{"compound": "SnGe", "space_group": "F-43m, No. 216", "method": "PET-OMAD-S (machine-learned potential)", "bulk modulus [GPa]": 49}
{"compound": "AuCu3-type ScIn3", "space_group": "Pm-3m, No. 221", "method": "DFT-PBEsol", "bulk modulus [GPa]": 66}
{"compound": "KTaS3", "space_group": "Pm-3m, No. 221", "method": "DFT-PBEsol", "bulk modulus [GPa]": 89}
{"compound": "Hf2VCN2", "space_group": "P3m1, No. 156", "method": "PET-MAD-S 1.6 (machine-learned potential)", "bulk modulus [GPa]": 228}